First-principles data

| crystal | space group | system | functional | result |
|---|---|---|---|---|
| monoclinic HfTi5N6 (100) | C2/m, no. 12 | 4.5 Å film | PBEsol | surface energy σ 3.1 J/m² |
| monoclinic PtSSe | P21/m, no. 11 | 2D slab, 1 layer | PBE+D3(BJ) | calculated smallest direct gap 1.695 eV |
| hexagonal ordered Si0.5Ge0.5 | P-6m2, no. 187 | - | r2SCAN | cell length a 3.907 angstrom; length of lattice vector c 6.455 angstrom; ρ_calc 3.920 g cm⁻³; average nearest-neighbor distance ⟨dNN⟩ 2.382 angstrom; closest contact distance among atoms other than hydrogen 2.367 angstrom |
| beta-NaFeO2-type ZnGeN2 (100) | - | 11.0 Å film | HSE06@PBE | E_vac − E_CBM 4.3 eV |